{"compound": "C₂HO₂Br₃", "space_group": "C2/c", "method": "HSE06 hybrid DFT", "calculated band gap [eV]": 4.79}